Computed values

the reaction (CH3)2NNH2* → N(CH3)2* + NH2* on Mo(110) precovered with 2.3 (EtCp) per nm², 1.75 nm² cell by rev-vdW-DF2 (remark: this method missed its lab check on clean surfaces' barriers) → activation energy from the adsorbed reactant 0.39 eV
reaction Ir(MeCp)(cod)* → Ir(cod)* + (MeCp)* on Ir(211) precovered with 7.7 NH per nm², 1.82 nm² cell, cod: 1,5-cyclooctadiene by RPBE//rev-vdW-DF2 (remark: the reactant is unbound in this method, so this means little) → activation energy from the adsorbed reactant 3.60 eV
O elimination from adsorbed RhO(cod), giving Rh(cod)* and O*, on Rh(100), cod: 1,5-cyclooctadiene by RPBE//rev-vdW-DF2 (remark: the saddle has no imaginary mode on a rigid slab) → activation energy from the adsorbed reactant 0.12 eV
the reaction Ru(cymene)(chd)* → Ru(cymene)* + chd* on Ru(0001) precovered with 5.0 O per nm², 1.59 nm² cell, chd: 1,3-cyclohexadiene, cymene: p-cymene by optB88-vdW//rev-vdW-DF2 (remark: the same calculation in rev-vdW-DF2 missed its lab check on clean surfaces' barriers; the barrier may be too high, as the path starts above the reactants' lowest state; the path may rise further; only an estimate, as no saddle converged) → activation energy from the adsorbed reactant 1.58 eV